HSE06 gives the point defect Ir(Sb) (site 1 of 2) in weberite-type Ca₂Sb₂O₇ (1-in-8 replacement) a calculated largest gap near E_F of 2.289 eV, a calculated HOMO-LUMO energy gap ΔE_HL of 2.289 eV and a net μ_spin per cell of 2 μ_B. When undoped Ca2Sb2O7 (Imma) is measured, the band gap is 3.6 eV (powder).
r2SCAN gives the point defect Ybᵢ⁰ in half-Heusler PtYbSb (24-atom cell, chemical potentials of the pure elements) a formation energy of -0.74 eV.
HSE06 gives the point defect Ca(Ag) in Bi₂AgO₃F (P2₁/m) (1-in-4 replacement) (remark: doubtful: it includes the strain energy of another functional's geometry) a substitution energy of -3.49 eV.
r2SCAN predicts that the point defect V(Te)⁰ (next to 3 Mg and 1 Zn) in Zn₄MgS₃Te₂ (Cm) (30-atom cell, chemical potentials of the pure elements) has a formation energy of 2.17 eV.
r2SCAN gives Rb3TlTa2S2Br10 (Pmm2) an average distance d_avg from Rb to the 12 nearest atoms of 3.725 Å.
MS-B86bl predicts that the point defect Nᵢ⁰ in Nb₂Ge (I4/mcm) (supercell size: 24 atoms, chemical potential limit: Nb-rich) (remark: doubtful: it includes the strain energy of another functional's geometry) has a formation energy of -0.35 eV.
r²SCAN+rVV10 gives the point defect Ru(Rh) (11-fold site) in Rh₆SrSb₃As (P6̄m2) (1-in-18 replacement) an electronic density of states near the Fermi level (within about 0.4 eV) of 0.446 states/eV per atom.
PBEsol gives IrRbTe₂ (R3̄m) an E_f of -0.51 eV/atom.